## Ga₂TeSe (space group No. 160), two-dimensional structure, 1 layer thick
DFT-HSE06 results
remark: doubtful
ionisation energy: 5.51 eV

## (112̄0) Ge₃Si surface (space group No. 160), H-terminated 10.0 Å slab
DFT-PBE results
ionisation energy: 4.45 eV